* barium titanium niobium oxide Ba2TiNbO6 in Fm-3m, No. 225, neutral Ba self-interstitial, 30-atom cell, from the pure elements: MS-B86bl (remark: doubtful: it includes the strain energy of another functional's geometry) formation energy 11.0 eV
* Ba2SrAl2As4 in C2/m, (010) surface, 6.2 Å film: hybrid DFT (HSE06) electron affinity 2.7 eV
* hafnium tantalum carbide HfTaC2 in P4/nmm, No. 129, (100) surface, 9.6 Å film: hybrid DFT (HSE06) work function 3.6 eV
* (100)-oriented intermetallic HfZr2Ga2 surface in P4/mbm, No. 127, 7.2 Å film: DFT (r2SCAN) work function 3.8 eV
* CsSiTe3 in Cc, No. 9, P dopant on a Si site (site 1 of 2), 1 in 8: hybrid DFT (HSE06) calculated widest gap near the Fermi level 0.544 eV, calculated gap between filled and empty levels 0.000 eV
* sodium lithium hafnium oxide Na2Li2HfO4 in C2/m, No. 12, neutral Li-site vacancy, 27-atom cell: vdW-DF-cx net spin moment of the cell 1 μB, largest spin moment on one atom 0.215 μB
* K2ZrF6 in C2/c: RS-DDH calculated widest gap near the Fermi level 10.87 eV, calculated gap between filled and empty levels 10.87 eV
* (100)-oriented MgAg2GeSe4 surface in I-4, No. 82, 14.8 Å film: hybrid DFT (HSE06) ionization energy 6.6 eV
* Hf5Ga2N3 in R-3m, neutral Ga-on-N antisite (site 1 of 2), 40-atom cell, from the pure elements: BEEF-vdW (remark: doubtful: it includes the strain energy of another functional's geometry) formation energy 6.7 eV
* intermetallic TaNbMoMn in P4mm, No. 99: DFT-PBEsol (remark: without LO-TO splitting) highest zone-center phonon frequency 268 cm-1
* zirconium oxide Zr3O2, (10-11) slab, about 12 Å thick, with Hf for the outermost Zr: HSE03 (remark: doubtful: this k-mesh is coarse for a metal) work function 3.0 eV
* intermetallic Ba2PtZn2 in C2/m, No. 12, Pd dopant on a Pt site, 1 in 6: DFT-PBEsol density of states within about 0.4 eV of the Fermi level 0.626 states/eV per atom
* ordered GaP0.125As0.875 in Fmm2, No. 42: HISS calculated widest gap near the Fermi level 1.933 eV, calculated gap between filled and empty levels 1.933 eV
* ordered GeSe0.5Te0.5 in Pmc21, No. 26, 2D form, 2 layers: hybrid DFT (HSE06) (remark: doubtful: the cells may differ in a second way, such as a distortion that only some of them made, so their differences needn't come from the stated change) ionization energy 4.3 eV
* Zr2Ti4TaMoGe4 in I4mm, No. 107: SCAN (remark: doubtful: it includes the strain energy of another functional's geometry) energy of mixing from ZrTi2TaGe2 and ZrTi2MoGe2 in the P4mm structure 4.069 meV/atom
* tantalum sulfide Ta2S, Cl dopant on a S site in a sheet, 1 in 8: DFT-PBEsol (remark: doubtful) work function 4.5 eV
* intermetallic Ca6Mg5Al in C2/m, No. 12: HISS density of states within about 0.4 eV of the Fermi level 0.547 states/eV per atom
* Rh3Ga2Al2 in R-3m, (0001) surface, 6.7 Å film: DFT (r2SCAN) mean distance to the nearest neighbour 2.533 Å, distance between the film's outermost nuclei 5.099 Å, shortest distance between two atoms 2.520 Å
* TaPt3Se8 in P-3m1, neutral Pt-on-Se antisite (site 1 of 4), 36-atom cell, from the pure elements: rVV10 formation energy 1.3 eV
* (001)-oriented intermetallic Ti5NbRu6 surface in Immm, No. 71, 13.0 Å film: PET-MAD-S 1.6 (machine-learned potential) surface energy 2.7 J/m2
* (11-20)-oriented intermetallic Mg5Zn surface in P-6m2, No. 187, 7.8 Å film: hybrid DFT (HSE06) (remark: doubtful: it includes the strain energy of another functional's geometry) surface energy 0.7 J/m2
* francium cadmium selenide Fr2CdSe2 in Ibam, No. 72, neutral Se-site vacancy, 30-atom cell: DD-PBE0 calculated widest gap near the Fermi level 2.183 eV, calculated gap between filled and empty levels 2.183 eV
* ordered Mg0.75Zn0.25O in P-43m, No. 215, neutral O-site vacancy, 32-atom cell, from the pure elements: DFT (LDA) formation energy 6.2 eV
* MgZn2S3 in P31m, neutral S vacancy (next to 2 Mg and 2 Zn), 36-atom cell, from the pure elements: AM05 (remark: doubtful: it includes the strain energy of another functional's geometry) formation energy 3.6 eV